| compound | space group | functional | ε1 at 633 nm | imaginary permittivity ε″ at 633 nm |
|---|---|---|---|---|
| Y₆CuAl₂ | No. 136 | DFT (r2SCAN) | -2.2 | 17 |
| CaIn₅ | No. 71 | DFT (r2SCAN) | -31 | 18 |
| SrNb₂Ir₂ | No. 139 | DFT (r2SCAN) | 6.3 | 14 |
| Na₂ZnF₅ | No. 71 | DFT (r2SCAN) | 0.58 | 1.0 |
| Y₃Ag₄Si₄ | No. 71 | DFT (r2SCAN) | 0.48 | 12 |
| Mg3CuZn8 | R3m | DFT (r2SCAN) | -23 | 45 |
| Eu₂VO₄ | No. 12 | r2SCAN+U | 3.1 | 0.35 |
| PtAuSb₄ | No. 14 | DFT (r2SCAN) | 6.3 | 34 |
| Ni₅Ga | No. 65 | DFT (r2SCAN) | -11 | 22 |
| C₁₈H₁₆IS₈ | No. 2 | r2SCAN+rVV10 | 5.1 | 1.3 |
| WAl6Ge | Pm-3 | DFT (r2SCAN) | 16 | 28 |
| HfZr3As2P2 | P3m1 | DFT (r2SCAN) | 3.5 | 17 |